Computed values

am-In2O3, O atom (bonded to 4 In at 2.08 to 2.24 Å), pristine structure from quench run 7 / r2SCAN (remark: such values missed their lab check; a learned potential made the glass) / ¹⁷O C_Q: 2.57 MHz / quadrupolar asymmetry parameter ηQ: 0.88
a-In-Zn-O (cation ratio In:Zn = 1:5), O atom (bonded to 2 In and 2 Zn; 2.96 Å from the defect) at an O vacancy with one H 2.2 Å away (charge -1; as H on metal; the missing O was bonded to 4 Zn; the metals nearest to the vacant site are Zn at 1.6 Å, Zn at 1.6 Å, Zn at 1.9 Å, Zn at 2.3 Å and Zn at 3.4 Å) / r2SCAN (remark: such values missed their lab check; a learned potential made the glass; it may ionize in a larger cell; metals trap two of the electrons, and in HSE06 such forms are almost never as stable as charge +1) / ¹⁷O C_Q: 2.91 MHz / quadrupolar asymmetry parameter ηQ: 0.11